First-principles data

Compound & Symmetry & System & Method & Result \\
\hline
LiO$_{8}$Sb$_{4}$Sc & P$\bar{4}$b2 & - & Meep, on r2SCAN+rVV10 with the gap of HSE06 & ER of the wire-grid polarizer (WGP) at 193 nm 41.8 dB; wire-grid transmission for the passed polarisation at 193 nm 29 % \\
Ca2CrRe2O12 & Pbcn & (100) surface, no spin & r²SCAN & surface energy 0.19 J/m^2 \\